Compound & System & Method & Remark & Bader partial charge on the recoil carbon atom before it is kicked [e] & Mean Bader charge on the bonded Si neighbors before the kick [e] \\
\hline
4H-SiC(0001) with one H on each top Si atom & recoil ejection of C from the surface, 0.98 nm² cell at 0 K, C with 4 C-Si bonds to the surface lying 2.10 Å below the highest atom, kick at 25° from the outward normal and a random open azimuth & DFT (r2SCAN) & Bader's method divides the host's own bonds unreliably & -2.73 & 2.70 \\